Simulation summary

formula; symmetry; functional; bulk modulus [GPa]
Bi₂Se₂S; Pnma; r2SCAN+D4; 28
Ag₃SF; P1; r2SCAN+rVV10; 77
La₃SnN; R-3m; r2SCAN; 60
Zn₁₂As₇Te₂; C2/m; r2SCAN; 61